[PBEsol] rhombohedral In₂PBi [R3m, No. 160], -2.4% uniaxial strain along [11-20]: lattice constant c = 22.20 Å, density = 6.283 g/cm³, mean distance to the nearest neighbour = 2.635 Å, shortest distance from Bi to its first shell of neighbours = 2.821 Å, longest distance from Bi to its first shell of neighbours = 2.914 Å, mean transverse strain = 0.842 %